{"formula": "monoclinic FeF₂(110) surface", "sg": "C2/m, #12", "case": "film thickness 3.7 Å", "xc": "HSE06 hybrid DFT", "remark": "not the ground state", "ionization energy [eV]": 5.38}
{"formula": "triclinic La₃Ag₃In", "sg": "P1̄, #2", "xc": "GGA-PBEsol", "density of states within about 0.4 eV of the Fermi level [states/eV per atom]": 1.092}